In₄WO₅ in I4 / DFT-r2SCAN / density 7.23 g/cm³ / energy above competing phases 117 meV/atom / cohesive energy 4.62 eV/atom / states at Fermi level 0.08 per eV per atom
NaCa₅Ni₄O₁₂ in C2 / r2SCAN+U / largest atomic moment 1.94 μB / magnetisation 0.24 T